First-principles data

crystal; symmetry; system; method; remark; result
1T-tantalum disulfide; P-3m1, #164; two-dimensional crystal, 4L; GGA-PBE; -; density of states within about 0.2 eV of the Fermi level 0.479 states/eV per atom
calcium diazenide (CaN₂); I4/mmm, #139; -; PBE+D3; -; "density of states within about 0.2 eV of the Fermi level 0.456 states/eV per atom; mean Fermi velocity 5.355 10⁵ m/s"
indium bismuthide (InBi); P6₃/mmc, #194; (10-10) surface, 7.2 Å slab; GGA-PBEsol; -; density of states within about 0.2 eV of the Fermi level 0.515 states/eV per atom
LaScTe; -; (100) film, about 9 Å thick (on the ordered crystal's own axes), with W for the outermost Sc; GGA-PBE; -; density of states within about 0.2 eV of the Fermi level 0.718 states/eV per atom
CoNiGeSi(010) surface; Pmc2₁, #26; 11.8 Å slab; GGA-PBEsol; -; density of states within about 0.2 eV of the Fermi level 0.383 states/eV per atom
CoAl; -; (110) film, about 8 Å thick, with Fe for the outermost Al; RPBE; -; "density of states within about 0.2 eV of the Fermi level 0.846 states/eV per atom; spin polarisation near the Fermi level -37.81 %; largest spin moment on one atom 2.801 μB"
fcc iridium(001) surface; -; 9.6 Å slab; GGA-PBEsol; -; density of states within about 0.2 eV of the Fermi level 1.007 states/eV per atom
VSnSe₄; P2/m, #10; -; PBE+D3(BJ); -; "density of states within about 0.2 eV of the Fermi level 0.557 states/eV per atom; spin polarisation near the Fermi level 46.52 %; largest spin moment on one atom 0.909 μB"
ordered PdGe₀.₅Si₀.₅(010) surface; Pmc2₁, #26; 18.8 Å slab; r²SCAN; -; density of states within about 0.2 eV of the Fermi level 0.357 states/eV per atom
Hf₂Ti₇(010) surface; Amm2, #38; 13.6 Å slab; GGA-PBE; -; density of states within about 0.2 eV of the Fermi level 1.342 states/eV per atom
HfPdBi(110) surface; I4mm, #107; 14.3 Å slab; GGA-PBE; -; density of states within about 0.2 eV of the Fermi level 0.726 states/eV per atom
FeSi-type RhSn; -; -; r²SCAN; doubtful; density of states within about 0.2 eV of the Fermi level 0.211 states/eV per atom